Calculated properties

Compound, Space group, Functional, Remark, E_f [eV/atom]
FeIn2, Fmmm, hybrid DFT (HSE06), not the ground state, 0.05
BaNi₃, R3̄m, SevenNet-0 (machine-learned potential), -, 0.03
chalcopyrite-ordered GaAs₀.₅Sb₀.₅, -, SCAN, doubtful: it includes the strain energy of another functional's geometry, -0.25
Ti3W3Ge2Si, P-62m, DFT-PBEsol, -, -0.44
IrLaPt, P6̄m2, GAM, -, -0.44
Ag2HfCl6, P-31m, rVV10, -, -1.38
Au₆Hg₂Pt₃Zn, Cmm2, BEEF-vdW, -, 0.01
Al₂I₆Sn, R3, rVV10, -, -0.90
CuGe₂PtSr, I4̄m2, DFT-PBEsol, -, -0.58
ordered Hf₀.₅Zr₁.₅P, I4mm, PET-OMAD-S (machine-learned potential), -, -1.08
CaPS3, R-3, SCAN, doubtful: it includes the strain energy of another functional's geometry, -1.21
Hg₅S₂SeTe₂, R3m, hybrid DFT (HSE06), -, -0.24
AlIn₃N₂Sb₂, Pmm2, r2SCAN+SOC, -, 0.01
As₃Ga₅In₂P₄, Cm, MS0, doubtful: it includes the strain energy of another functional's geometry, -0.34
ordered Sn₁.₅Si₀.₅Pb₃, R3m, DFT (LDA), doubtful: it includes the strain energy of another functional's geometry, 0.28
ordered Zr₀.₂₅Ti₀.₇₅, Cmcm, hybrid DFT (HSE06), doubtful: it includes the strain energy of another functional's geometry, 0.07